Simulation summary

r²SCAN run on Eu3Ge5 (P-62m, no. 189) finished: bulk modulus K = 48 GPa
r²SCAN run on brown phase BaNd2CuO5, (201) facet finished: surface energy = 1.23 J m⁻²
r2SCAN+rVV10 run on orthorhombic calcium titanium oxide (Pnma, no. 62), (100) facet (remark: about 0.3 eV less on a face of like energy) finished: CBM depth below vacuum (semi-local functional) = 4.05 eV, semilocal ionisation potential IP = E_vac − E_V = 6.88 eV
r²SCAN run on Ca2CdSbP (Cmc2_1, no. 36) finished: E_f = -1.01 eV/atom